{"formula": "amorphous-phase TeO2", "case": "reaction Te-O + HF → Te-F + H-O of one molecule with one Te-O bond, prior to gas exposure, at one typical 2.13 Å bond between the Te to be attacked (bound to 4 O) and the leaving O (bound to 2 Te, bond angle 132°)", "xc": "r2SCAN+rVV10", "remark": "a learned potential made the glass", "Bader charge of the attacked Te [e]": 2.35, "Bader charge of the leaving O [e]": -1.17}